titanium gallium carbide Ti₃GaC (Pm3̄m, No. 221); PET-OMat-S (machine-learned potential); heat of formation: -0.65 eV atom⁻¹